{"formula": "aqueous-phase H2O2/HF oxidation of the Si–Si bond in a SiHF2-SiH3 cluster representing silicon", "case": "3 further explicit waters, etchant at 1 mol/L, its parts already together, multistep oxidation", "xc": "ωB97M-V/C-PCM//B3LYP-D4", "remark": "this method missed its lab check; in ωB97M-V/SMD it lies below a neighboring minimum, so is no barrier from that side", "Gibbs energy of the first transition state relative to the separated reactants (Si-O forms and H transfer, 25 °C) [kJ/mol]": 44.6}
{"formula": "hydroxylated wurtzite ZnO(0001), with 5.6 bridging OH per nm²", "case": "reaction OH* + HCOOH → O2CH* + H2O (surface group's replacement), 1.08 nm² cell", "xc": "HSE06-D3(BJ)//r2SCAN+rVV10", "remark": "not checked against measurements; no saddle was found; the polar slab has an unscreened field; the product isn't quite the equation's", "overall barrier (largest rise from any state to a later one, desorption included) [eV]": 1.13}
{"formula": "HfB2 (hafnium diboride)", "sg": "P6/mmm, No. 191", "case": "vacancy-assisted Sn migration, on Hf's site, paired with a vacancy of Hf", "xc": "PBEsol on r2SCAN geometries", "remark": "not checked against measurements; may not be converged with the cell's size", "solute-vacancy binding energy (positive if they attract) [eV]": 0.57}
{"formula": "a-InZnO (In:Zn = 5:1)", "case": "O atom (bonded to 3 In; 2.92 Å from the defect) at an O vacancy holding one H (charge +1; as H on metal; the missing O was bonded to 2 In and 2 Zn; nearest metals Zn at 1.9 Å, In at 2.2 Å, In at 2.3 Å, Zn at 2.7 Å and In at 3.8 Å)", "xc": "HSE06 on r2SCAN geometries", "remark": "such values missed their lab check; a learned potential made the glass", "quadrupole coupling C_Q of ¹⁷O [MHz]": 4.65}